First-principles data

Sc4Ga3N7 (space group Cm) by DFT (PBEsol) → average distance from the Ga site to its 6 nearest neighbors 2.173 angstrom
monoclinic Ga1 In1 N6 Sc4 (space group C2/m, #12) by DFT (PBEsol) → average distance from the Ga site to its 6 nearest neighbors 2.197 angstrom
monoclinic Ga1 O7 Sc1 Si2 (space group C2, #5) by DFT (PBEsol) → average distance from the Ga site to its 6 nearest neighbors 2.004 angstrom
monoclinic Ga2 In1 N3 (space group C2/m, #12) by DFT (PBEsol) → average distance from the Ga site to its 6 nearest neighbors 2.173 angstrom
monoclinic Ga1 In1 N3 Sc1 (space group C2/m, #12) by DFT-LDA → average distance from the Ga site to its 6 nearest neighbors 2.189 angstrom
Pb2Ga2Te5 (space group Cm) by DFT (PBEsol) → average distance from the Ga site to its 6 nearest neighbors 3.015 angstrom
monoclinic ordered Sc₀.₈₇₅Ga₀.₁₂₅N (space group P2/m, #10) by DFT (PBE) → average distance from the Ga site to its 6 nearest neighbors 2.227 angstrom
monoclinic ordered ZnGa₀.₅Al₁.₅O₄ (space group Cm, #8) by DFT (PBE) → average distance from the Ga site to its 6 nearest neighbors 2.073 angstrom
monoclinic Ga1 Sb3 Se2 Te4 (space group Cm, #8) by DFT (PBEsol) → average distance from the Ga site to its 6 nearest neighbors 2.925 angstrom
GaNbO4 (space group P21/c) by DFT (PBEsol) → average distance from the Ga site to its 6 nearest neighbors 2.016 angstrom
monoclinic ordered GaSbSe₁.₅Te₁.₅ (space group C2/m, #12) by DFT (PBEsol) → average distance from the Ga site to its 6 nearest neighbors 2.781 angstrom
monoclinic ordered Ga₀.₅In₀.₅N (space group C2/m, #12) by DFT (PBE) → average distance from the Ga site to its 6 nearest neighbors 2.255 angstrom
monoclinic ordered In₀.₅Ga₁.₅O₃ (space group Pc, #7) by DFT (PBEsol) → average distance from the Ga site to its 6 nearest neighbors 2.021 angstrom
monoclinic Ga3 N6 Sc2 Y1 (space group Cm, #8) by DFT (PBEsol) → average distance from the Ga site to its 6 nearest neighbors 2.215 angstrom
monoclinic Ga3 Sb1 Se1 Te5 (space group Cm, #8) by DFT (PBE) → average distance from the Ga site to its 6 nearest neighbors 2.983 angstrom
monoclinic ordered YSc₁.₅Ga₀.₅N₃ (space group C2/m, #12) by DFT (PBE) → average distance from the Ga site to its 6 nearest neighbors 2.298 angstrom